DFT results

Sc3GaO6 (space group P21/m, no. 11) by r2SCAN+rVV10 -> E_f -3.39 eV atom⁻¹
InAl4N5 (space group P21) by DFT (r2SCAN) -> E_f -1.31 eV atom⁻¹
WIr2 (space group Pbcm, no. 57) by DFT (r2SCAN) -> E_f -0.28 eV atom⁻¹
Bi3SbS6 (space group Cm) by r2SCAN+D4 -> E_f -0.37 eV atom⁻¹